## InSbSeTe2 [Cm, monoclinic]
rev-vdW-DF2 results
formation enthalpy: -0.22 eV/atom